First-principles data

r²SCAN gives inverse perovskite Sc3InC a formation energy of -0.8 eV atom⁻¹.

r²SCAN predicts that tetragonal BaMg2V2O8 (I41/acd, No. 142) has a formation energy of -3.0 eV atom⁻¹.

LDA gives trigonal PdTe3Se2 (P-3m1, No. 164) a formation energy of -0.2 eV atom⁻¹.

r²SCAN predicts that cubic CuP2 (Pa-3, No. 205) has a formation energy of 0.1 eV atom⁻¹. When CuP2 (P21/c) is measured, the formation enthalpy is -121 kJ/mol (298.15 K).

HSE06 predicts that α-BaZn2As2 has a formation energy of -0.8 eV atom⁻¹.

r²SCAN+rVV10 predicts that Li4HgP2 (Immm) has a formation energy of -0.5 eV atom⁻¹.

r²SCAN+rVV10 predicts that orthorhombic ordered Ba0.5Sr0.5TiO3 (Amm2, No. 38) has a formation energy of -3.5 eV atom⁻¹.

r²SCAN predicts that ScCuGe (P-62m) has a formation energy of -0.7 eV atom⁻¹.

r²SCAN gives rhombohedral CsTa(BO3)2 (R3m, No. 160) a formation energy of -2.7 eV atom⁻¹.

r²SCAN predicts that tetragonal GdCo4B4 (P42/n, No. 86) has a formation energy of -0.4 eV atom⁻¹.

r²SCAN gives monoclinic Na2Lu2B2TeO10 (P21/c, No. 14) a formation energy of -2.6 eV atom⁻¹.

r²SCAN predicts that tetragonal AcSnO2Br (I4mm, No. 107) has a formation energy of -2.4 eV atom⁻¹.

r²SCAN predicts that tetragonal BaOs2P2 (I4/mmm, No. 139) has a formation energy of -0.8 eV atom⁻¹.

r²SCAN+rVV10 predicts that rhombohedral Ni2SbTe2 (R3m, No. 160) has a formation energy of -0.1 eV atom⁻¹.

r²SCAN+rVV10 predicts that tetragonal RuSn2 (I4/mcm, No. 140) has a formation energy of -0.1 eV atom⁻¹.

r²SCAN predicts that orthorhombic LiInS2 (Pmc21, No. 26) has a formation energy of -1.1 eV atom⁻¹.